DFT results

Within r²SCAN and HSE06, monoclinic CrLa4OS6 (space group #8) (remark: has imaginary modes) is found to have an electronic permittivity of 6.41, a refractive index of 2.53, a birefringence of 0.044, a reflectance below the gap of 0.188, an electronic polarisability of 41.0 Å³ per formula unit and a highest polar longitudinal frequency of 406 cm-1.
orthorhombic NH4LiBeF4 (space group #33) was studied in r2SCAN meta-GGA, where its electronic permittivity equals 1.86, its ionic permittivity equals 3.79, its refractive index equals 1.36, its birefringence equals 0.007, its reflectance below the gap equals 0.024 and its electronic polarisability equals 5.29 Å³ per formula unit.
cubic SnCs2Br6 was studied in r²SCAN and r²SCAN+rVV10, where its electronic permittivity equals 3.38, its ionic permittivity equals 2.29, its refractive index equals 1.84, its birefringence equals 0.000, its reflectance below the gap equals 0.087 and its electronic polarisability equals 33.1 Å³ per formula unit.
full-Heusler BiAuSr2 was studied in HSE06 hybrid DFT, where its electronic permittivity equals 22.5, its refractive index equals 4.74, its birefringence equals 0.000, its reflectance below the gap equals 0.424 and its electronic polarisability equals 25.9 Å³ per formula unit.
AgCuF3 (space group C2/c) was studied in r²SCAN and HSE06, where its electronic permittivity equals 2.79, its ionic permittivity equals 4.98, its refractive index equals 1.67, its birefringence equals 0.058, its reflectance below the gap equals 0.063 and its electronic polarisability equals 5.56 Å³ per formula unit.
orthorhombic Al2SrSe4 (space group #66) was studied in HSE06 hybrid DFT, where its electronic permittivity equals 4.95, its refractive index equals 2.23, its birefringence equals 0.155, its reflectance below the gap equals 0.144 and its electronic polarisability equals 25.2 Å³ per formula unit.
vaterite-type YBO3 (space group C2/c) was studied in HSE06 hybrid DFT, where its electronic permittivity equals 3.22, its refractive index equals 1.79, its birefringence equals 0.018, its reflectance below the gap equals 0.081 and its electronic polarisability equals 5.52 Å³ per formula unit.
orthorhombic Sr3LiAs2H (space group #62) was studied in r2SCAN meta-GGA, where its electronic permittivity equals 6.82, its ionic permittivity equals 9.05, its refractive index equals 2.61, its birefringence equals 0.036, its reflectance below the gap equals 0.199 and its electronic polarisability equals 26.8 Å³ per formula unit.
Within HSE06 hybrid DFT, AgRuF5 (space group C2/c) is found to have an electronic permittivity of 2.81, a refractive index of 1.68, a birefringence of 0.118, a reflectance below the gap of 0.064 and an electronic polarisability of 10.1 Å³ per formula unit.
Within HSE06 hybrid DFT, orthorhombic AuLaBaS3 (space group #63) is found to have an electronic permittivity of 6.06, a refractive index of 2.46, a birefringence of 0.177, a reflectance below the gap of 0.178 and an electronic polarisability of 23.0 Å³ per formula unit.
tetragonal In2BiS4 (space group #126) was studied in HSE06 hybrid DFT, where its electronic permittivity equals 6.33, its refractive index equals 2.52, its birefringence equals 0.018, its reflectance below the gap equals 0.186 and its electronic polarisability equals 28.9 Å³ per formula unit.
Within HSE06 hybrid DFT, orthorhombic Ga4SrO7 (space group #31) is found to have an electronic permittivity of 3.01, a refractive index of 1.74, a birefringence of 0.008, a reflectance below the gap of 0.072 and an electronic polarisability of 16.2 Å³ per formula unit.
Within r²SCAN+U and PBEsol+U, tetragonal Fe2GeO4 (space group #88) is found to have an electronic permittivity of 4.85, an ionic permittivity of 6.05, a refractive index of 2.20, a birefringence of 0.001, a reflectance below the gap of 0.141 and an electronic polarisability of 10.1 Å³ per formula unit.
monoclinic Cd2MgTe3 (space group #9) was studied in HSE06 hybrid DFT, where its electronic permittivity equals 6.22, its refractive index equals 2.49, its birefringence equals 0.004, its reflectance below the gap equals 0.183 and its electronic polarisability equals 31.1 Å³ per formula unit.
triclinic VAgP2Se6 (space group #1) was studied in HSE06 hybrid DFT, where its electronic permittivity equals 7.75, its refractive index equals 2.78, its birefringence equals 0.733, its reflectance below the gap equals 0.222 and its electronic polarisability equals 38.8 Å³ per formula unit.
Within HSE06 hybrid DFT, trigonal MgCO3 (space group #150) is found to have an electronic permittivity of 2.61, a refractive index of 1.62, a birefringence of 0.175, a reflectance below the gap of 0.055 and an electronic polarisability of 3.93 Å³ per formula unit. Experimentally, MgCO3 (magnesite, R-3c) has a size of the birefringence of 0.191 (at 589 nm). Experimentally, MgCO3 (trigonal) has a refractive index of 1.7 (at 589 nm, higher of two listed values).
Within r²SCAN+U and HSE06, monoclinic Fe4LuBaO7 (space group #4) is found to have an electronic permittivity of 4.45, an ionic permittivity of 11.1, a refractive index of 2.11, a birefringence of 0.053, a reflectance below the gap of 0.127 and an electronic polarisability of 22.7 Å³ per formula unit.
Within HSE06 hybrid DFT, tetragonal ZrMn2Ge4O12 (space group #125) is found to have an electronic permittivity of 3.52, a refractive index of 1.88, a birefringence of 0.006, a reflectance below the gap of 0.093 and an electronic polarisability of 24.9 Å³ per formula unit.
Within HSE06 hybrid DFT, Na2PdH4 (space group I4/mmm) is found to have an electronic permittivity of 3.18, a refractive index of 1.78, a birefringence of 0.062, a reflectance below the gap of 0.079 and an electronic polarisability of 9.10 Å³ per formula unit.
Within r2SCAN meta-GGA, cubic Ga2In6PtO8 (space group #225) is found to have an electronic permittivity of 6.63, an ionic permittivity of 8.01, a refractive index of 2.58, a birefringence of 0.000, a reflectance below the gap of 0.194 and an electronic polarisability of 39.3 Å³ per formula unit.
Within r2SCAN meta-GGA, trigonal V2Zn4O9 (space group #165) is found to have an electronic permittivity of 6.13, an ionic permittivity of 22.2, a refractive index of 2.48, a birefringence of 0.137, a reflectance below the gap of 0.180 and an electronic polarisability of 22.7 Å³ per formula unit.
Within HSE06 hybrid DFT, MgMoTeO6 (space group P21212) is found to have an electronic permittivity of 4.03, a refractive index of 2.01, a birefringence of 0.285, a reflectance below the gap of 0.112 and an electronic polarisability of 13.9 Å³ per formula unit.
monoclinic Cr2GaBiS6 (space group #11) was studied in r²SCAN and PBEsol+U, where its electronic permittivity equals 10.0, its ionic permittivity equals 7.35, its refractive index equals 3.17, its birefringence equals 0.330, its reflectance below the gap equals 0.271 and its electronic polarisability equals 36.9 Å³ per formula unit.
tetragonal MgP2 (space group #96) was studied in HSE06 hybrid DFT, where its electronic permittivity equals 6.53, its refractive index equals 2.56, its birefringence equals 0.178, its reflectance below the gap equals 0.191 and its electronic polarisability equals 10.7 Å³ per formula unit.